Simulation summary

interstitial O at the (211) twin boundary in θ-CuAl2, segregant areal density 1.36 nm^-2 | RPBE (remark: not checked against measurements; may include another fault beside the boundary) | segregation energy relative to the equivalent site in bulk CuAl2 (negative if bound), most stable site: -0.39 eV